Simulation summary

Compound	Space group	Case	Theory	Remark	Result	measured
Mo2Se2STe	-	sheet	r2SCAN meta-GGA	-	ionization energy 5.5 eV	-
AlInSc<sub>2</sub>N<sub>4</sub>	C2/m, No. 12	-	PET-OMAD-S (machine-learned potential)	-	lowest optical phonon at the zone centre (negative if imaginary) 158.5 cm⁻¹	-
AlInCs<sub>2</sub>Br<sub>4</sub>Cl<sub>2</sub>	I4/mmm, No. 139	(100) face, 11.9 Å thick film	GGA-PBEsol	doubtful: the cell's symmetry or starting geometry may have kept it from a lower structure	surface energy 0.2 J/m2	-
LiO<sub>4</sub>Cl	Cmcm, No. 63	-	GGA-PBE	-	density 2.289 g/cm³; mean distance to the nearest neighbour 1.561 Å; lattice constant a 6.516 Å; mean distance from Li to its 8 nearest neighbours 2.442 Å	LiO4Cl (orthorhombic, Pnma): density 2.43 g/cm³ (293 K)